First-principles data

Crystal & Space group & experiment & Theory & Remark & Result \\
\hline
Fe4ErGe2 & Pnnm, no. 58 & - & DFT-r2SCAN & - & K$_{0}$ 124 GPa \\
CaZn & Pnma & - & DFT-r2SCAN & - & elastic stiffness constant C$_{44}$ 19.1 GPa; elastic stiffness constant C$_{55}$ 12.1 GPa; elastic stiffness constant C$_{66}$ 27.0 GPa \\
Mg$_{3}$PN & P4/mbm & - & DFT-r2SCAN & - & B/G ratio 1.20; longitudinal wave velocity 8.75 km/s; shear wave velocity 5.50 km/s; mean acoustic wave velocity 6.06 km/s; Debye temp. 742 K; theoretical minimum κ$_{L}$ 1.9 W m⁻¹ K⁻¹ \\
C$_{3}$H$_{14}$Cl$_{5}$N & Cc & - & r²SCAN+rVV10 & - & shortest H–N bond length 1.03 Å; shortest C–H bond length 1.09 Å; shortest H–Cl bond length 1.31 Å \\
Cu$_{6}$Au$_{2}$Ga & C2/m & - & DFT-r2SCAN & - & Ga 4p PDOS per atom integrated over occupied states 2.7; occupied Ga 4p band center relative to the Fermi level -4.12 eV \\
szomolnokite (FeSO$_{4}$·H$_{2}$O) & - & Néel temperature = 29.6 K (szomolnokite, magnetic order-disorder transition, Mössbauer spectroscopy) & r²SCAN+U & - & critical temperature for antiferromagnetic order 21 K; magnetic transition temperature from mean-field theory (MFT) 32 K; Curie-Weiss temperature θ$_{CW}$ -28 K; total magnon bandwidth W$_{mag}$ 4.3 meV; spin-wave velocity along the fastest direction 1.9 km/s; min. magnon speed 1.4 km/s \\
Y$_{6}$PoO$_{12}$ & R$\bar{3}$ & - & r²SCAN with spin–orbit coupling & - & r2SCAN+SOC band gap 1.88 eV \\
SrNi$_{3}$ & R$\bar{3}$m & - & DFT-r2SCAN & metallic, and in good metals electrons carry most of the heat & B/G ratio 2.15; longitudinal wave velocity 4.54 km/s; shear wave velocity 2.43 km/s; mean acoustic wave velocity 2.72 km/s; Debye temp. 308 K; theoretical minimum κ$_{L}$ 0.76 W m⁻¹ K⁻¹ \\